compound	functional	spin moment per Rh atom [μ_B]
pyrite-type rhodium diselenide	r2SCAN0	0.81